Computed values

Hf2IrAl8 (space group No. 123), neutral antisite Al on the Hf sublattice, 33-atom supercell; PBEsol; average DOS within approximately ±0.4 eV of the Fermi level: 0.369 states/eV per atom
Ca2RhPdN (space group P4/mmm), neutral Ca-on-Pd antisite, 40-atom cell; HSE06 (remark: doubtful: the average over energy may be far from the value at the Fermi level itself, and can even change the other way); average DOS within approximately ±0.4 eV of the Fermi level: 0.315 states/eV per atom
Hf3Zr2C5 (space group I4/mmm), neutral Hf vacancy (site 2 of 2), 50-atom cell; r²SCAN; average DOS within approximately ±0.4 eV of the Fermi level: 0.220 states/eV per atom
MgSc2TaN4 (space group P2/m); HSE06; average DOS within approximately ±0.4 eV of the Fermi level: 0.128 states/eV per atom